Computed values

compound, space group, theory, calculated E_g [eV]
Al6P2AsSb3, P3m1, TASK, 1.15
AgLa5S8, No. 216, r2SCAN meta-GGA, 2.49